Computed values

With DFT (r2SCAN), we obtain for Rh<sub>2</sub>Y<sub>6</sub>N [P2<sub>1</sub>/c] a mean Bader charge (Y) of 1.39 e, a mean Bader charge (Rh) of -2.94 e and a mean Bader charge (N) of -2.03 e.
Calculations on Al<sub>6</sub>Ba<sub>2</sub>O<sub>11</sub> [Pnnm] with DFT (r2SCAN) yield an elastic constant (C11) of 225 GPa, an elastic constant (C12) of 77.5 GPa, an elastic constant (C13) of 79.9 GPa, an elastic constant (C22) of 208 GPa, an elastic constant (C23) of 66.8 GPa and an elastic constant (C33) of 262 GPa.
With DFT (r2SCAN), we obtain for Lu<sub>2</sub>EuSe<sub>3</sub> [P-3m1] a volume of 23.9 Å³ per atom.
Calculations on OsBa<sub>2</sub>H<sub>6</sub> [Fm-3m] with hybrid DFT (HSE06) yield a calculated least direct gap of 3.38 eV, a calculated band gap with spin-orbit coupling of 2.82 eV and a calculated least direct gap with spin-orbit coupling of 3.12 eV.